Calculations on hexagonal rubidium telluride (Rb2Te) (P63/mmc) (at 6 GPa) with DFT (LDA) yield a relative volume variation of -18.65 %.

With DFT (PBE), we obtain for hexagonal Ti6AlSiC4 (P-6m2) (at 4 GPa) a relative volume variation of -2.225 %.

With DFT (PBE), we obtain for Au2PbSnO4 (P-3m1) (at 5 GPa) a relative volume variation of -5.996 %.

With DFT (PBEsol), we obtain for YTaO4 (P-4m2) (at 6 GPa) a relative volume variation of -2.959 %.

With DFT (PBE), we obtain for rhombohedral HgPSe2 (R-3m) (at 1 GPa) a relative volume variation of -1.684 %.

With rVV10, we obtain for Au2Bi2PNCl2 (R3m) (at 3 GPa) a relative volume variation of -6.154 %.

Calculations on rhombohedral ordered Mg0.6Zn0.4O (R-3m) (at 4 GPa) with DFT (PBE) yield a relative volume variation of -2.417 %.

Calculations on rhombohedral ordered Hf0.4Zr0.6O2 (R-3m) (at 7.5 GPa) with DFT (PBE) yield a relative volume variation of -2.869 %.

With DFT (PBEsol), we obtain for tetragonal hafnium oxide (HfO2) (P42/nmc) (at 12 GPa) a relative volume variation of -5.033 %.

Calculations on Ca2BiTaO6 (I4/m) (at 8 GPa) with DFT (LDA) yield a relative volume variation of -4.777 %.

Calculations on tetragonal Cr2FeRuN (P4/mmm) (at 3 GPa) with DFT (PBEsol) yield a relative volume variation of -0.912 %.

Calculations on tetragonal La2FeAlO6 (P4/mmm) (at 20 GPa) with DFT (PBE) yield a relative volume variation of -8.449 %.